Simulation summary

| Compound | Symmetry | Case | Functional | Remark | Result |
|---|---|---|---|---|---|
| α-aluminum(III) oxide | - | F–F defect pair (F$_{\mathrm{O}}$–F$_{\mathrm{O}}$), charge -1, spin 1/2, about C1 symmetry, nucleus: F with 2 Al at 1.89 to 1.93 Å and 1 F at 2.06 Å, part of the defect, 1.89 Å from the atom with the most spin | PBEsol on HSE06 geometries | this charge is never the stable one | net spin on the atom (in its Voronoi cell) 0.049 electrons |
| oxygen interstitial (O_i) in the vicinity of the monolayer WS$_2$/a-HfO$_2$ interface | - | 0.1 Å into the monolayer WS2 from interface 1, bonded to 1 S at charge 0, bonded to 1 H + 1 Hf at charge -2 | HSE06+D3(BJ) | one site in one model | net spin moment (charge state 0) 0.00 μB; length of the O atom's shortest bond, to S (charge state 0) 1.499 Å; intrinsic atomic orbital (IAO) charge of the O atom (charge state 0) -0.89 e |
| a single Cr adatom at an A step (with a square microfacet) of Al(111) | - | - | transition-state theory on PBEsol with r2SCAN+rVV10's prefactor | the same calculation in r2SCAN+rVV10 missed its lab check on barriers; only a scale, as the barrier is under 3 kT | rate per path of hopping on the terrace (25 °C) 4.8e+11 s⁻¹; rate per path of hopping on the terrace (100 °C) 6.5e+11 s⁻¹; rate per path of hopping on the terrace (250 °C) 9.1e+11 s⁻¹; rate per path of hopping on the terrace (400 °C) 1.1e+12 s⁻¹ |
| aqueous conversion of [Cu(C3H4N2)3(H2O)2]²⁺ (square pyramidal, doublet, ligand bound by 3 ring N, protonated at ring N ×3) to [Cu(C3H4N2)3(H2O)]²⁺ (square planar, doublet, ligand bound by 3 ring N, protonated at ring N ×3) | - | balanced by liquid water; ligand, in any protonation state: imidazole | LC-ωPBE-D3(BJ)/SMD//B3LYP-D4 with no outer waters | not checked against measurements | standard Gibbs energy change at 25 °C 7.1 kJ/mol |
| Ta | Im-3m | Mo on Ta's site at the 1/2⟨111⟩ 71° mixed dislocation, Burgers vector 1/2⟨111⟩, line along ⟨111⟩, glide plane (110), one defect per 8.5 Å of line | GGA-PBEsol | - | distance from Mo to its nearest atom (in the bulk) 2.79 Å; Löwdin charge of Mo (in the bulk) 0.08 e |
| C_O with added H near the a-HfO$_2$/a-In$_3$GaZn$_2$O$_8$ interface | - | within non-crystalline In$_3$GaZn$_2$O$_8$, 2.5 Å from interface no. 1 | HSE | one site in one model; the glass itself may hold the carrier; the passivant doesn't stay bonded at the defect; includes a wider rearrangement of the stack; its depth differs with its charge; this method missed its lab check | transition level above valence band of amorphous In3GaZn2O8 (+7/+5) 2.14 eV |
| rutile TiO2 with 4 interstitial H and 1 Ti vacancy in 16 formula units | - | lowest-energy configuration found, relaxed to zero stress, space group P1, ideal rutile axes with a ≤ b, single domain at 0 K and constant strain | GGA-PBEsol | the same calculation in r2SCAN+rVV10 missed its lab check; the rutile cell can't hold a distortion that may lower it; a very soft mode makes the permittivity uncertain along one axis; functionals disagree over twofold along one direction; the cell is polar, so this may be a frozen ferroelectric's response; undoped rutile TiO2 comes out much too soft | mean static permittivity 312; static permittivity along a 224; static permittivity along b 195; static permittivity along c 520 |
| subsurface Cl migration toward the (100) surface of Cu | - | Cl coverage 1.7 nm⁻², outward, lowest-energy site at 2.15–4.3 Å depth → lowest-energy surface site | RPBE + harmonic transition-state theory on rescaled rev-vdW-DF2 geometries and vibrations | not checked against measurements; metastable, as a structure with a displaced host atom lies over 1 eV lower; a lower route may have been missed; the saddle leads to a state with a displaced host atom | log10 of the rate constant in s⁻¹ (200 °C) 12.0; log10 of the rate constant in s⁻¹ (300 °C) 12.1; log10 of the rate constant in s⁻¹ (400 °C) 12.2 |
| gaseous SnMe3(acac) | - | name: (acetylacetonato)trimethyltin | G0W0@ωB97X-D3(BJ)//ωB97X-D3(BJ) | not checked against measurements | binding energy of occupied level 14 (counted from the highest, with levels of like energy grouped) 14.8 eV; binding energy of occupied level 15 (counted from the highest, with levels of like energy grouped) 15.3 eV; binding energy of occupied level 16 (counted from the highest, with levels of like energy grouped) 16.1 eV; binding energy of occupied level 17 (counted from the highest, with levels of like energy grouped) 16.2 eV; binding energy of occupied level 18 (counted from the highest, with levels of like energy grouped) 18.0 eV; binding energy of occupied level 19 (counted from the highest, with levels of like energy grouped) 19.2 eV |
| antiferrodistortive strontium titanium trioxide | - | Ru replacing Ti, Q = 0, S = 1, ~C1 | r2SCAN on HSE06 geometries | some of the distortion may be the host's own | net spin on all the O atoms 0.61 electrons; net spin on all the Ru atoms 1.38 electrons; net spin on all the Sr atoms 0.01 electrons; net spin on all the Ti atoms 0.01 electrons |
| hydrogen at an interstitial site near the junction of orthorhombic-phase HfO$_2$(100) and amorphous Al$_2$O$_3$ | - | site in a-Al$_2$O$_3$ at 0.2 Å from interface no. 1, bound to 1 O in the +1 state and to 2 Al in the -1 state | HSE | one site in one model; its depth differs with its charge | net spin moment (charge state -1) 0.00 μB; length of the H atom's shortest bond, to Al (charge state -1) 1.576 Å; intrinsic atomic orbital (IAO) charge of the H atom (charge state -1) -0.29 e |
| hydroxyl-terminated hexagonal La$_2$O$_3$(0001) with a surface OH density of 10.0 nm⁻² | - | reaction O-H* + O-AlCl2* → (O)2AlCl* + HCl (later ligand exchange; following O-H* + AlCl3 → O-AlCl2* + HCl; the grafted Al is bonded to one O and one OH of the surface), 1.20 nm² surface cell | rev-vdW-DF2//r2SCAN+rVV10 | r2SCAN+rVV10 missed its lab check on barriers; the products lie above the transition state; the saddle covers only part of the step | overall barrier (largest rise from any state to a later one, desorption included) 2.02 eV |
| the reactant complex of the gas-phase protolysis B(CH3)3 + CH3CH2OH → B(CH3)2(OCH2CH3) + CH4 | - | singlet | r2SCAN-D4//ωB97X-D3(BJ) | not checked against measurements | enthalpy at 298 K relative to the separated reactants -22.5 kJ/mol |
| otherwise H-covered Si(110) | - | band of the antisymmetric C-H stretch of CH3 bonded to Si (2 modes per cell) at the reacting site after the step SiH3CH3(g) → SiH3* + CH3* (at two bonded surface atoms (bare Si and bare Si)), 1.3 nm² cell | rev-vdW-DF2 | the product may have lower forms | mean length of the stretching bonds 1.102 Å |
| amorphous multicomponent oxide with In, Ga and Zn cations in a mole ratio of 3:2:1 | - | O atom (bonded to 1 In and 2 Ga; 3.82 Å from the defect) at an O vacancy holding one H (charge +1; as H on metal; the missing O was bonded to 1 In, 1 Ga and 1 Zn; nearest metals Ga at 1.7 Å, In at 2.0 Å, Zn at 3.2 Å, Ga at 3.2 Å and In at 3.7 Å) | HSE06 on r2SCAN geometries | such values missed their lab check; a learned potential made the glass; includes a lasting rearrangement of the glass | quadrupole coupling C_Q of ¹⁷O 5.84 MHz |
| reaction Ir(C2H4)2(acac)* → Ir(CH3C(O)CC(CH3)O)(C2H4)2* + H* on Ir(211) precovered with 2.2 Si per nm² | - | 1.82 nm² cell, acac: acetylacetonate | harmonic transition-state theory on RPBE//rev-vdW-DF2 | an adsorbed state may be short-lived; may be too fast, as any rise to the separated fragments isn't counted | log10 of the forward rate constant in s⁻¹ (200 °C) 3.7; log10 of the forward rate constant in s⁻¹ (300 °C) 5.3; log10 of the forward rate constant in s⁻¹ (400 °C) 6.5 |
| wurtzite gallium mononitride | P6$_3$mc | Li–Fe defect pair (Li$_{\mathrm{i}}$–Fe$_{\mathrm{Ga}}$), charge 0, spin 2, about Cs symmetry, nucleus: Ga with 4 N at 1.92 to 2.00 Å and 1 Li at 2.36 Å, 3.39 Å from the atom with the most spin, mean of 2 alike | r2SCAN on HSE06 geometries | the isotropic part lacks core polarization; in a test radical the isotropic part was over 25% off the all-electron value | isotropic ⁶⁹Ga hyperfine coupling a 5.92 MHz; axial ⁶⁹Ga hyperfine coupling b (A∥ = a + 2b) 0.57 MHz |
| β-Ga$_2$O$_3$ (space group C2/m) doped with 1.6×10²¹ cm⁻³ Bi (4.17% substitution on the Ga sublattice) | - | neutral impurity under periodic boundary conditions, site surrounded by 6 O, site-symmetry group m (C$_s$), cell held at the undoped r2SCAN lattice, without spin-orbit coupling | LAK on r2SCAN geometries | not checked against measurements; one dopant per cell can't show mixed charge states | number of free carriers per dopant in the host's bands 0.00 |
| tetragonal (P42/nmc) Hf$_{0.5}$Zr$_{0.5}$O$_2$:Al with Al at a cation-site fraction of 12.5% and compensating V_O at an O-site fraction of 3.12% | - | coherent with the (001) plane of the polar phase at -2% biaxial strain, in its own most stable orientation, one SQS supercell (Hf$_{14}$Zr$_{14}$Al$_4$O$_{62}$) | GGA-PBEsol | the same calculation in r2SCAN+rVV10 missed its lab check; the tetragonal cell is distorted, and is tetragonal only on average | energy relative to the monoclinic film 22.3 meV per formula unit |
| tetragonal (P42/nmc) Hf$_{0.25}$Zr$_{0.75}$O$_2$:La with La at a cation-site fraction of 12.5% and compensating V_O at an O-site fraction of 3.12% | - | stress-free, Zr$_{21}$Hf$_7$La$_4$O$_{62}$ SQS supercell, one configuration | r2SCAN+rVV10 | the tetragonal cell is distorted, and is tetragonal only on average | mean Bader charge of La 2.15 e; mean Bader charge of Zr 2.69 e; mean Bader charge of Hf 2.72 e; mean Bader charge of O -1.36 e |
| amorphous indium-gallium oxide (1:5 In:Ga) | - | O atom (neighbours Ga at 1.84 Å (which has 4 O), Ga at 1.85 Å (4 O), In at 2.19 Å (6 O)), pristine, quenched model 8, 1 eV broadening, energies calibrated against the measured ZnO peak | r2SCAN with half a core hole | such values missed their lab check; a learned potential made the glass | onset of the O K-edge absorption (where the cross-section reaches 0.25 Mb) 532.78 eV; centroid of the O K-edge absorption (over 528 to 548 eV) 539.09 eV; peak energy of the O K-edge absorption (1st of 2 peaks) 534.6 eV; peak energy of the O K-edge absorption (2nd of 2 peaks) 538.2 eV |
| alpha-cristobalite SiO$_2$ (101) surface carrying 4.9 × 10¹⁴ single silanols/cm² | - | band of the N-H stretch of hydrogen-bonded NH2 bonded to Mo (one mode per cell) at the reacting site after the step O-MoOCl3* + NH3 → O-MoOCl2(NH2)* + HCl (earlier: MoOCl4 binds at O-H and loses Cl as HCl), cell area 1.6 nm² | r2SCAN+rVV10 | such values missed their lab check in r2SCAN+rVV10; the product may have lower forms | harmonic wavenumber 3276 cm-1; harmonic wavenumber with D in place of H 2381 cm-1 |
| cubic Y2O3 | Ia-3 | F on O's site next to Si on Y's site, charge -2, on the Y site with 6 O at 2.25 to 2.33 Å, atom: Si with 2 O at 1.77 to 1.79 Å, part of the defect | PBEsol ΔSCF on r2SCAN geometries | such values missed their lab check; the frozen core may make Si's shifts 10 to 20% too large | core-level Si 2p binding-energy shift (relative to Si on Y's site at charge +1) -3.51 eV |
| amorphous gallium-zinc oxide (5:1 Ga:Zn) | - | Zn atom (bonded to 4 O; 3.41 Å from the defect) at an O vacancy (charge 0; the missing O was bonded to 2 Ga and 1 Zn; nearest metals Ga at 1.4 Å, Ga at 1.6 Å, Zn at 2.3 Å, Ga at 2.8 Å and Ga at 3.2 Å) | r²SCAN | not checked against measurements; a learned potential made the glass; with the core hole its sign may differ | initial-state Zn 1s binding-energy shift (relative to its element's mean in the defect-free film) 0.60 eV; initial-state Zn 1s binding-energy shift (relative to the same atom without the defect) -0.09 eV |